[EAM (force field)] Fe4Pt2Pd3 in C2/m: lowest optical phonon frequency at Γ (imaginary shown as negative) = 69.56 cm⁻¹
[PET-OMAD-S+D3(BJ) (machine-learned potential)] ScSbSe3 in P2_1/m: lowest optical phonon frequency at Γ (imaginary shown as negative) = 49.70 cm⁻¹
[DFT-PBEsol] calcium nickel antimonide (CaNi3Sb2) in C2/m: lowest optical phonon frequency at Γ (imaginary shown as negative) = 49.58 cm⁻¹
[DFT (LDA)] RbLiGeF6 in P312: lowest optical phonon frequency at Γ (imaginary shown as negative) = 75.09 cm⁻¹
[DFT-PBEsol] MgAg3ZnGa in P21/m: lowest optical phonon frequency at Γ (imaginary shown as negative) = 50.81 cm⁻¹
[PET-OMat-S (machine-learned potential)] calcium zinc phosphide (CaZnP) in C2/m: lowest optical phonon frequency at Γ (imaginary shown as negative) = 111.7 cm⁻¹
[DFT-PBEsol] magnesium scandium gold silicide (MgScAu2Si2) in P-6m2: lowest optical phonon frequency at Γ (imaginary shown as negative) = 77.91 cm⁻¹
[DFT-PBEsol] Fe2Co2Ni intermetallic in R3m: lowest optical phonon frequency at Γ (imaginary shown as negative) = 63.69 cm⁻¹
[PET-OMat-S (machine-learned potential)] hafnium indium nitride (Hf2InN) in R3m: lowest optical phonon frequency at Γ (imaginary shown as negative) = 76.19 cm⁻¹
[PET-MAD-S 1.6 (machine-learned potential)] Cu2SiS2Se in Imm2: lowest optical phonon frequency at Γ (imaginary shown as negative) = 69.90 cm⁻¹
[DFT-PBEsol] Rh4CoAl5 in P4/mmm: lowest optical phonon frequency at Γ (imaginary shown as negative) = 82.30 cm⁻¹
[DFT-PBEsol] Rh2In5 intermetallic in C2/m: lowest optical phonon frequency at Γ (imaginary shown as negative) = 64.22 cm⁻¹